Sc3AsTe3 in P2_1/m
functional: DFT (r2SCAN)
volume: 27.1 Å³/atom

vanadium oxydifluoride in I4cm
functional: PBE0
calculated band gap: 4.78 eV

rhombohedral Al4C3 in R-3m
functional: HSE06, without spin-orbit coupling
calculated band gap in the photodiode: 2.16 eV

Bi2Sb2Te3Se3 in R3m
functional: hybrid DFT (HSE06)
assured density-of-states mass of the electrons in HSE06: 0.43 mₑ
least vertical distance from the electrons' band to the next, near its edge, in HSE06, up to 5 eV: 0.10 eV
mean electron mass within the layers in HSE06: 0.15 mₑ